First-principles data

crystal, symmetry, method, calculated smallest direct gap [eV]
Al5P3As2, I-4m2, rSCAN, 1.878